formula; system; method; remark; quadrupole coupling C_Q of ¹⁷O [MHz]
amorphous indium-zinc oxide (1:2 In:Zn); "O atom (bonded to 1 In and 3 Zn; 2.88 Å from the defect) at an O vacancy (charge +2; the missing O was bonded to 4 Zn; nearest metals Zn at 2.0 Å, Zn at 2.1 Å, Zn at 2.3 Å, Zn at 2.5 Å and Zn at 3.5 Å)"; LAK on r²SCAN geometries; "such values missed their lab check; a learned potential made the glass; includes a lasting rearrangement of the glass"; 1.53